B2GP-PLYP-D3(BJ)//ωB97X-D3(BJ) run on gas-phase dissociative ionization e⁻ + Zr(SiMe3)Cl3 → Zr(SiMe3)Cl2 + Cl⁺ + 2 e⁻ (remark: not checked against measurements) finished: 0 K thermochemical threshold energy = 18.22 eV
PBEsol run on amorphous Ru45Ta30C25, melt-quenched (remark: a learned potential made the glass) finished: typical d_NN(C–C) = 3.03 angstrom, typical C-to-nearest-Ta distance = 2.16 angstrom, typical C-to-nearest-Ru distance = 2.02 angstrom, typical d_NN(Ta–Ta) = 2.95 angstrom, typical Ta-to-nearest-Ru distance = 2.60 angstrom, typical d_NN(Ru–Ru) = 2.62 angstrom
CCSD(T)//ωB97X-D3(BJ) run on gaseous W(CO)2(NO), name: dicarbonyl(nitrosyl)tungsten (remark: not checked against measurements) finished: vertical ionization potential = 7.14 eV, adiabatic ionisation potential (AIP) = 6.82 eV, electron affinity at the fixed neutral geometry = 1.83 eV
RPBE ΔSCF on r2SCAN+rVV10 geometries run on clean Si-Co-Si trilayer-terminated CoSi2(111), O atom (bonded to 3 Si of the surface) of reacted O3 (split into 2 × O (on Si) and O (on Co and Si)), at a coverage of 0.91/nm² (remark: its lab check passed, but had no case like this; other products may be lower) finished: O 1s binding energy (referenced to the Fermi level, calibrated to one measured line) = 531.24 eV
RPBE on r2SCAN+rVV10 geometries run on single Ti adatom on a free-standing pristine InSe monolayer (remark: not checked against measurements; a trap on the path costs more to leave; the highest hop lies on one face, not in the crossing; assumes that the spin changes freely) finished: through-sheet diffusion barrier from where the atom lands = 0.07 eV
rev-vdW-DF2 run on reaction Ti(CH3CH(CH3)O)2(NH3)* → Ti(CH3CH(CH3)O)(NH3)* + CH3CH(CH3)O* on N/Ti-terminated TiN(100) (remark: this method missed its lab check) finished: forward barrier E_a,fwd, referenced to the adsorbed reactant = 1.47 eV
r2SCAN on HSE06 geometries run on zircon-type HfSiO4, Si on the Hf site, charge -1, spin 1/2, about C1 symmetry, nucleus: O with 1 Si at 1.61 Å and 1 Hf at 2.02 Å, 2.52 Å from the atom with the most spin (remark: in a test radical the isotropic part was over 25% off the all-electron value) finished: ¹⁷O Fermi contact term = -24.0 MHz, anisotropic part b of the ¹⁷O hyperfine interaction (A∥ = a_iso + 2b) = -4.65 MHz
harmonic transition-state theory on optB88-vdW//rev-vdW-DF2 run on the reaction HCHO* → CH2* + O* on Si-terminated C54-TiSi2(111) (remark: the same calculation in rev-vdW-DF2 missed its lab check on barriers) finished: log₁₀ of the forward rate constant k_f (s⁻¹) at 200 °C = 7.8, log₁₀ of the forward rate constant k_f (s⁻¹) at 300 °C = 8.8, log₁₀ of the forward rate constant k_f (s⁻¹) at 400 °C = 9.4, 300 °C reverse rate constant per site at unit coverages, log10(k/s⁻¹) = -1.0, log10 of the fraction of gas-phase collisions with the surface that lead to reaction at 300 °C = 0.0
r2SCAN run on tantalum nitride TaN (P-6m2), vacancy-mediated W diffusion, Ta-site substitutional–vacancy pair, vacancy also on the Ta site (remark: this method missed its lab check) finished: E_a for diffusion at constant c_v = 3.58 eV
PBE0-D3(BJ)//ωB97X-D3(BJ) run on gas-phase reaction Zn(C2H5)2 + N2H4 → Zn(NH2NH)(C2H5) + C2H6 (remark: the same calculation in ωB97M-V missed its lab check on activation energies) finished: ΔH‡ (298 K, singlet path, vs. separated reactants) = 85.4 kJ/mol
HSE06 on r2SCAN geometries run on amorphous In-Ga-Zn oxide (In:Ga:Zn = 1:4:1), O atom (bonded to 1 In, 1 Ga and 2 Zn; 3.96 Å from the defect) at interstitial H (charge +1; as a hydroxyl; nearest metals Ga at 2.5 Å, Zn at 2.5 Å, In at 3.0 Å, Ga at 3.4 Å and In at 3.4 Å) (remark: such values missed their lab check; a learned potential made the glass) finished: ¹⁷O C_Q = -1.46 MHz
scalar-relativistic CCSD(T) run on an isolated pair of neutral Ca and V atoms, lowest electronic state found, relative to the separate atoms (remark: not checked against measurements) finished: pair potential V(r) at r = 1.4 Å = 14.69 eV, pair potential V(r) at r = 1.5 Å = 9.832 eV, pair potential V(r) at r = 2.4 Å = 0.408 eV
r2SCAN run on amorphous 3:2:1 indium-gallium-zinc oxide, O atom (bonded to 2 In and 2 Zn; to 3 In and 2 Zn without the defect; 3.13 Å from the defect) at interstitial H (charge -1; as a hydroxyl; nearest metals Ga at 2.3 Å, Zn at 2.5 Å, Ga at 2.6 Å, In at 2.8 Å and In at 2.8 Å) (remark: not checked against measurements; a learned potential made the glass; metals trap two of the electrons, and in HSE06 such forms are almost never as stable as charge +1; includes a lasting rearrangement of the glass; without the cell's charged background, about 0.2 eV higher per unit of positive charge; with the core hole its sign may differ) finished: initial-state oxygen 1s core-electron binding energy minus its mean value in the film without defects = -0.38 eV, initial-state O 1s core-level binding energy shift relative to the same atom in the defect-free structure = -0.64 eV
HSE06 ΔSCF on r2SCAN+rVV10 geometries run on trimethylsilylated α-cristobalite SiO2(101) (2.4 OSiMe3/nm², 2.4 OH/nm²), Cl atom (bonded to Si of the surface) of reacted Cl2 (split into CH3Cl (with CH3 from the slab, with no bond to the surface) and Cl (on Si)), at a coverage of 0.61/nm² (remark: not checked against measurements; one of several forms of this termination; other products may be lower) finished: Cl 2p3/2 CLS vs. Cl-bonded Cl in gas-phase Cl2 = -3.52 eV
r2SCAN-D4//ωB97X-D3(BJ) run on dissociative electron ionisation of an isolated SeHBr molecule giving neutral SeH, Br⁺ and 2 outgoing electrons (remark: not checked against measurements) finished: 0 K thermochemical threshold energy = 13.96 eV
PBEsol on r2SCAN+rVV10 geometries run on perovskite SrTiO3 with 1 N for O and 1 F for O in 8 formula units, lowest arrangement found, stress-free, space group P1, pseudocubic axes a ≤ b ≤ c (remark: not checked against measurements; its symmetry isn't settled) finished: mean Born effective charge Z*_aa of Sr = 2.52 e, avg. Sr Born effective charge (BEC, bb component) = 2.52 e, average dynamical effective charge of strontium in the c direction = 2.60 e, mean Born effective charge Z*_aa of Ti = 7.00 e, avg. Ti Born effective charge (BEC, bb component) = 7.01 e, average dynamical effective charge of titanium in the c direction = 6.42 e